Calculated properties

Crystal & Space group & Case & Functional & Remark & Result \\
\hline
Hf$_3$Au$_2$Al & Fd$\bar{3}$m & Au-site Ag ($\mathrm{Ag_{Au}}$), substituted fraction x = 1/8 & mBEEF & doubtful: it includes the strain energy of another functional's geometry & substitution energy E$_{sub}$ 1.19 eV \\
tetragonal SrCuO$_2$ & - & - & PBEsol+DMFT & - & largest lasting magnetic moment of any d shell in the paramagnetic regime 0.162 μB; instantaneous d-shell moment (maximum over sites) 0.749 μB \\
1T-SiTe$_2$ & P$\bar{3}$m1 & Si-site Ni ($\mathrm{Ni_{Si}}$), substituted fraction x = 1/9 & HSE06 & doubtful & density of states within about 0.4 eV of the Fermi energy 0.251 states/eV per atom \\
Ge4SSe3 & P21/m & - & rVV10 & - & lattice parameter a 8.963 Å; cell parameter along the b axis 3.895 Å; cell parameter along the c axis 11.18 Å; density ρ 4.763 g/cm³; avg. NN distance r$_{NN}$ 2.568 Å; β (conventional cell) 90.40 deg \\
HfSbTe & Immm & (100) surface, 3.8 Å film & AM05 & - & calculated E$_{gap}$ 0.39 eV \\
Hf$_2$VPt & P4/mmm & (110) facet, 6.9 Å thick & optB86b-vdW & - & density of states within about 0.2 eV of the Fermi energy 1.180 states/eV per atom; near-E$_F$ spin polarization -14.21 %; maximum site-projected spin moment 1.987 μB \\
Al$_3$C & R$\bar{3}$m & Al-site Ge ($\mathrm{Ge_{Al}}$) (12-fold site), substituted fraction x = 1/21 & PBEsol & - & substitution energy E$_{sub}$ -0.13 eV \\
SrMg2PtIn & I4mm & (100) surface, 10.9 Å film & HSE06 & - & density of states within about 0.2 eV of the Fermi energy 0.473 states/eV per atom \\